Calculated properties

According to HSE06, orthorhombic Ta3HfCN3 (space group Amm2) has a DOS within ~0.2 eV of E_F of 0.227 states/eV per atom.

According to HSEsol, rhombohedral CdPdInBa (space group R3m) has a θ_D from elastic constants of 185.5 K.

At the r2SCAN+rVV10 level, Ge2NiF6 (space group P-3) shows a volume per atom of 13 Å3/atom.

According to r2SCAN, tetragonal ZrO2 (space group P42/nmc) (external pressure of 5 GPa) has a bulk modulus B of 214 GPa. In the lab, ZrO2 (ZrO2 type, 7-coordinated, P21/c) at ambient pressure shows a bulk modulus of 210 GPa.

At the r2SCAN level, cubic ZnNiCoZr (space group F-43m) (under uniaxial strain of -0.5% in the [111] direction) shows a lowest zone-center optical phonon frequency (negative if imaginary) of 163.6 cm^-1.

According to PET-OMat-S (machine-learned potential), rhombohedral ZnSc2O4 (space group R3m) has a lowest zone-center optical phonon frequency (negative if imaginary) of 91.92 cm^-1, a direction-averaged lattice contribution to the thermal conductivity at 300 K of 5.777 W/mK, an in-plane (⊥ c) lattice thermal conductivity at 300 K of 6.751 W/mK, a κ_L,c(300 K) of 3.829 W/mK and an isotropic average of the lattice thermal conductivity tensor at 300 K in the absence of isotopic disorder of 5.825 W/mK.

According to PET-MAD-S 1.6 (machine-learned potential), cubic TiBaF6 (space group Fm-3m) has a lowest zone-center optical phonon frequency (negative if imaginary) of -52.51 cm^-1.

At the HISS level, TiGeO4 (space group I-4m2) (-2.4% biaxial strain in the (110) plane) shows a theoretical direct band gap of 5.152 eV, a strain-induced change in total energy of 12.20 meV atom⁻¹ and an average in-plane stress (σ_xx + σ_yy)/2 (tensile > 0) of -7.704 GPa.

According to PBEsol, tetragonal Ag4ZrMg3 (space group P4/mmm) has a c33 of 96.87 GPa, a c44 of 50.57 GPa, a Poisson's ratio ν_H in the Hill approximation of 0.339, a polycrystalline longitudinal sound velocity of 4.235 km s⁻¹, a polycrystalline shear wave velocity of 2.090 km s⁻¹ and a θ_D from elastic constants of 265.0 K.

At the LDA level, orthorhombic SnCsH (space group Ama2) shows a theoretical electronic band gap of 0.6 eV.

According to SevenNet-0 (machine-learned potential), hexagonal InZr4C2S (space group P-6m2) has an isotropic shear modulus μ (Hill approximation) of 49.17 GPa, an E_VRH of 130.8 GPa, a c11 of 191.1 GPa, a c12 of 86.93 GPa, a c13 of 101.0 GPa and a c33 of 199.8 GPa.

At the MACE-MPA-0 (machine-learned potential) level, Sc3Pt2Ga (space group Immm) shows a volume per atom of 19 Å3/atom.

At the LDA level, monoclinic Ag2Au (space group C2/m) shows a DOS within ~0.4 eV of E_F of 0.256 states/eV per atom.

At the PBEsol level, Zn4S2SeTe (space group I-42m) shows a formation energy of -0.6 eV atom⁻¹.

According to r2SCAN-L, rhombohedral Al2AgBa (space group R-3m) has a formation energy of -0.2 eV atom⁻¹.

According to LDA, tetragonal HfSe (space group I41md) has a lowest zone-center optical phonon frequency (negative if imaginary) of 112.2 cm^-1.